Formula  Symmetry  Theory  K/G  Longitudinal sound velocity vL [km s⁻¹]  S-wave velocity VS [km s⁻¹]  vm [km s⁻¹]  Debye temperature θD [K]  κ_min [W m-1 K-1]
FeGa2S4  No. 82  r²SCAN  2.17  4.61  2.46  2.75  296  0.69